Ca4MgPb3 [Im-3m, #229] | r2SCAN | computed bandgap energy: 0.0 eV
ErTeI [Pmmn] | r2SCAN+rVV10 (remark: 4f levels left out) | computed bandgap energy: 1.6 eV
Sc4Ga2O [Fd-3m, #227] | HSE06 | computed bandgap energy: 0.0 eV
TiO2 [P-3m1, #164] | DD-RSH-CAM | computed bandgap energy: 5.5 eV; vs expt.: TiO2 (phase not stated): band gap = 3.2 eV
Sm6NpO12 [R-3, #148] | HSE06 (remark: 4f levels left out) | computed bandgap energy: 3.7 eV
ThGeO4 [I41/a, #88] | DD-RSH-CAM with spin-orbit coupling | computed bandgap energy: 7.5 eV
La2GaTe [Cmcm, #63] | HSE06 | computed bandgap energy: 0.0 eV
Ba3Al3N5 [C2/c, #15] | HSE06 | computed bandgap energy: 2.9 eV
Y4CuS3 [Cmmm, #65] | HSE06 | computed bandgap energy: 0.0 eV
Co7Ga3 [C2/m] | r2SCAN | computed bandgap energy: 0.0 eV
LuZnGaO4 [R3m, #160] | an optimally tuned hybrid with spin-orbit coupling | computed bandgap energy: 5.0 eV
Ag3ZnF6 [P21/c, #14] | r2SCAN | computed bandgap energy: 0.3 eV